First-principles data

SCAN+rVV10 predicts that GaAl7P4As4 (Cm) (remark: doubtful: it includes the strain energy of another functional's geometry) has an enthalpy of formation of -0.62 eV/atom.